{"compound": "θ-Al2O3", "system": "Al vacancy, charge +1, spin 1, on the Al site with 4 O at a mean 1.77 Å, about C1 symmetry, nucleus: Al with 5 O at 1.79 to 1.95 Å, part of the defect, 3.49 Å from the atom with the most spin", "method": "HSE06", "remark": "the state is in doubt", "²⁷Al CQ [MHz]": -8.86, "EFG asymmetry (Vxx − Vyy)/Vzz": 0.59, "Voronoi atomic spin population ρ [electrons]": -0.002, "p-projected spin magnetization within the atom's PAW sphere [electrons]": -0.001}
{"compound": "ZnO", "system": "complex formed by the Zn vacancy and Zn-site Al, charge +1, spin 1, about Cs symmetry, nucleus: Al with 4 O at 1.73 to 1.81 Å, part of the defect, 4.8 Å from the atom with the most spin", "method": "HSE06", "²⁷Al CQ [MHz]": -5.71, "EFG asymmetry (Vxx − Vyy)/Vzz": 0.46, "Voronoi atomic spin population ρ [electrons]": 0.000}
{"compound": "AlN", "system": "Al-site Ge, charge 0, spin 1/2, about Cs symmetry, nucleus: Al with 4 N at 1.86 to 1.90 Å, 3.17 Å from the atom with the most spin, mean of 2 alike", "method": "PBEsol on HSE06 geometries", "remark": "this charge is never the stable one", "²⁷Al CQ [MHz]": 1.95, "Voronoi atomic spin population ρ [electrons]": 0.010}
{"compound": "anatase (TiO2)", "system": "Ti-site Al, charge +1, spin 1, about Cs symmetry, nucleus: Al with 6 O at 1.87 to 2.06 Å, part of the defect, 1.98 Å from the atom with the most spin", "method": "DD-PBE0 on HSE06 geometries", "remark": "a lower, rearranged state exists; the sign means little, as η is near 1", "²⁷Al CQ [MHz]": 4.26}
{"compound": "alpha-quartz SiO2", "space_group": "P3_221, no. 154", "system": "complex formed by an interstitial Cu atom and Si-site Al, charge +1, spin 1/2, about C1 symmetry, nucleus: Al with 4 O at 1.67 to 1.81 Å, part of the defect, 2.73 Å from the atom with the most spin", "method": "r2SCAN on HSE06 geometries", "remark": "the sign means little, as η is near 1", "²⁷Al CQ [MHz]": -14.0}
{"compound": "monoclinic HfO2", "space_group": "P21/c", "system": "Al on Hf's site, charge +1, spin 1, about C1 symmetry, nucleus: Al with 6 O at 1.84 to 2.10 Å, part of the defect, 2.1 Å from the atom with the most spin", "method": "HSE06", "remark": "a lower, rearranged state exists", "²⁷Al CQ [MHz]": 6.36, "EFG asymmetry (Vxx − Vyy)/Vzz": 0.38, "Voronoi atomic spin population ρ [electrons]": -0.010, "s-orbital spin population in the atom's PAW sphere [electrons]": -0.002, "p-projected spin magnetization within the atom's PAW sphere [electrons]": -0.004, "d-projected spin magnetization within the atom's PAW sphere [electrons]": -0.002}
{"compound": "HfZrO4", "space_group": "Pc", "system": "Al on Zr's site next to a vacancy of O, polar orthorhombic phase, Hf and Zr in alternate (001) planes, charge +2, spin 1/2, on the O site with 2 Hf and 2 Zr at a mean 2.19 Å, about C1 symmetry, nucleus: Al with 6 O at 1.92 to 1.98 Å, part of the defect, 1.95 Å from the atom with the most spin", "method": "HSE06", "²⁷Al CQ [MHz]": 3.52, "EFG asymmetry (Vxx − Vyy)/Vzz": 0.55, "Voronoi atomic spin population ρ [electrons]": -0.009, "s-orbital spin population in the atom's PAW sphere [electrons]": -0.003, "p-projected spin magnetization within the atom's PAW sphere [electrons]": -0.004, "d-projected spin magnetization within the atom's PAW sphere [electrons]": -0.001}